Calculated properties

Ba2ZnGeN (P21/m, #11)
functional: r²SCAN+rVV10
plasma energy ħω_p: 2.29 eV
√⟨v_F²⟩: 4.01 ×10⁵ m/s
ρ0λ product: 46.3 ×10⁻¹⁶ Ω m²
ħω_p,min: 0.61 eV
ωp,max: 3.83 eV
resistivity × MFP along the best axis: 18.5 ×10⁻¹⁶ Ω m²

Cs3Sr(AsO4)2 (C2/m, #12)
functional: r2SCAN
minimum arsenic–oxygen bond distance d_min: 1.69 angstrom
minimum strontium–oxygen bond distance d_min: 2.49 angstrom
minimum cesium–oxygen bond distance d_min: 2.96 angstrom

TlYCrBr6 (C2, #5)
functional: r²SCAN+U+rVV10
hole effective mass mh* at 5° to the [10−1] axis: 2.3 m0
effective hole mass parallel to b: 12 m0
hole effective mass mh* at 3° to the [101] axis: 43 m0

Hf3NiC (Cmcm, #63)
functional: r2SCAN
ΔHf: -0.7 eV atom⁻¹

Sr4Cu3In (Pmm2, #25)
functional: r2SCAN
ΔHf: -0.1 eV atom⁻¹

YbNiH3 (Pm-3m, #221)
functional: r2SCAN
R at λ = 450 nm: 34 %
R at λ = 550 nm: 29 %
R at λ = 633 nm: 22 %
R at λ = 650 nm: 20 %

Ta5Al2Sn (Fmmm, #69)
functional: r2SCAN
theoretical band gap including spin-orbit coupling: 0.00 eV

Pb2EuAl3O8 (Pn-3m, #224)
functional: r2SCAN
magnitude of the Eu spin magnetic moment with spin-orbit coupling: 5.96 μ_B
total spin magnetic moment with spin-orbit coupling: 5.98 μB per formula unit

KCd4SbP2 (R-3m, #166)
functional: r²SCAN+rVV10
me* in the ab plane: 0.090 m0
conduction-band effective mass along c: 0.29 m0

SrRhRuO6 (P312, #149)
functional: r2SCAN
V/N: 14 Å^3/atom

Ta6NbW5 (Immm, #71)
functional: r2SCAN
Ta 5d projected DOS at the Fermi level (states/eV per Ta atom): 0.60
Nb 4d projected DOS at the Fermi level (states/eV per Nb atom): 1.22
W 5d projected DOS at the Fermi level (states/eV per W atom): 0.76

CaIn2S4 (Cccm, #66)
functional: r2SCAN
minimum indium–sulfur bond distance d_min: 2.43 angstrom
minimum calcium–sulfur bond distance d_min: 3.00 angstrom

USbTe (P4/nmm, #129)
functional: r²SCAN+rVV10
U 6d projected DOS at the Fermi level (states/eV per U atom): 0.14
U 5f projected DOS at the Fermi level (states/eV per U atom): 1.37
Sb 5s projected DOS at the Fermi level (states/eV per Sb atom): 0.040
Sb 5p projected DOS at the Fermi level (states/eV per Sb atom): 0.25
Te 5s projected DOS at the Fermi level (states/eV per Te atom): 0.002
Te 5p projected DOS at the Fermi level (states/eV per Te atom): 0.063

Ba5Sb4 (Cmce, #64)
functional: HSE06
theoretical Eg^dir: 1.11 eV
theoretical band gap including spin-orbit coupling: 0.70 eV
theoretical direct band gap with SOC: 1.04 eV

HoCrO4F (C2/m, #12)
functional: r²SCAN shifted to the HSE06 gap
zero-frequency electronic refractive index: 1.96
high-frequency relative permittivity: 3.86
refractive index n (λ = 589 nm): 2.04
birefringence in the long-wavelength limit: 0.121
birefringence Δn at 589 nm: 0.138
Abbe coefficient: 18

Rb2BaSn2Te4 (C2/m)
functional: r²SCAN+rVV10
energy above the convex hull: 14 meV per atom
crystal binding energy relative to isolated atoms: 3.36 eV atom⁻¹
mass density: 4.97 g/cm^3
heat of formation with spin-orbit effects included: -1.037 eV atom⁻¹

InGaSe3 (Cmc21, #36)
functional: r²SCAN+rVV10
CBM effective mass: 0.16 m0

U2NpO6 (P-3m1)
functional: r²SCAN+U
ΔHf: -3.7 eV atom⁻¹

KBaI2Br (Cmcm, #63)
functional: r²SCAN+rVV10
electron occupation of the 3p subshell per potassium atom: 6.0
normalized first moment of the occupied K 3p projected density of states about the VBM: -12.60 eV
electron occupation of the 5p subshell per barium atom: 6.0
normalized first moment of the occupied Ba 5p projected density of states about the VBM: -11.91 eV
electron occupation of the 5p subshell per iodine atom: 5.7
normalized first moment of the occupied I 5p projected density of states about the VBM: -0.93 eV

Ba3Sb2S7 (C2/c)
functional: r²SCAN+rVV10
normalized first moment of the occupied S 3p projected density of states about the VBM: -1.86 eV

Sc4Au5Al (P4/mmm, #123)
functional: r2SCAN
ε″ (interband, 3 eV): 8.1
ε″ (interband, 5 eV): 7.8

KCeMnTe3 (Cmcm, #63)
functional: r²SCAN+rVV10
conduction-band effective mass along c: 12 m0

BaRuPoO6 (P312, #149)
functional: r2SCAN
size of the Ru NMR quadrupolar coupling CQ: 4.61 MHz
highest Ru NQR frequency: 1.38 MHz
zz component of the Po electric-field-gradient tensor in its principal axis system: 13.8 ×10²¹ V/m²
EFG asymmetry parameter η at the Po site: 0.00
zz component of the O electric-field-gradient tensor in its principal axis system: -7.78 ×10²¹ V/m²
EFG asymmetry parameter η at the O site: 0.85

RaGeN2 (Cmce, #64)
functional: r2SCAN
CBM effective mass: 0.25 m0

FrK2VO4 (I-42m, #121)
functional: r²SCAN+U
minimum vanadium–oxygen bond distance d_min: 1.72 angstrom
minimum potassium–oxygen bond distance d_min: 2.63 angstrom
minimum francium–oxygen bond distance d_min: 3.28 angstrom

Ni3Zn5 (I4/mmm, #139)
functional: r2SCAN
average Ni Bader charge: -0.26 e
average Zn Bader charge: 0.16 e

AuBiSb2 (C2/m)
functional: r²SCAN+rVV10
minimum gold–antimony bond distance d_min: 2.73 angstrom
minimum gold–bismuth bond distance d_min: 3.02 angstrom

FeSi-type TcSi
functional: r2SCAN
mean Tc Bader volume: 15.1 Å3
mean Si Bader volume: 11.6 Å3

RbCOF3 (P21/c, #14)
functional: r²SCAN shifted to the HSE06 gap
refractive index at 589 nm for light polarized nearly perpendicular to the ab plane: 1.41
nb(589 nm): 1.42
refractive index for 589 nm light polarised at an angle of 5° to the a-axis: 1.44

Cs4Mg3CdF12 (R-3m, #166)
functional: r²SCAN shifted to the HSE06 gap
zero-frequency electronic refractive index: 1.50
high-frequency relative permittivity: 2.25
refractive index n (λ = 589 nm): 1.51
birefringence in the long-wavelength limit: 0.003
birefringence Δn at 589 nm: 0.003
Abbe coefficient: 93

MnPdO4 (P21/c)
functional: r²SCAN+U
electron mass parallel to the b-axis: 0.78 m0
electron effective mass along a direction 5° from [10−1]: 0.82 m0
electron effective mass along a direction 5° from [101]: 1.8 m0

Y2Ru2Si (C2/c)
functional: r2SCAN
ΔHf: -0.6 eV atom⁻¹